With r2SCAN meta-GGA, we obtain for Ni4Rh2Pt3 in No. 12 a cell volume per atom of 13.1 A^3/atom.

Calculations on ThRh2Ge2 in No. 139 with r2SCAN meta-GGA yield an electronic density of states N(EF) with SO coupling of 0.64 per eV per atom.

Calculations on Na2UB2O7 in No. 15 with r2SCAN meta-GGA yield an occupation n_6d per U atom of 1.7, a uranium 6d band centre (filled states only, valence band top at zero) of -3.56 eV, an occupation n_5f per U atom of 2.5, a uranium 5f band centre (filled states only, valence band top at zero) of -1.87 eV, an occupation n_2p per B atom of 1.0 and a boron 2p band centre (filled states only, valence band top at zero) of -4.58 eV.

With r2SCAN meta-GGA, we obtain for SrPdAuSi2 in No. 119 a resistivity × MFP, worst axis of 13.9 ×10⁻¹⁶ Ω m².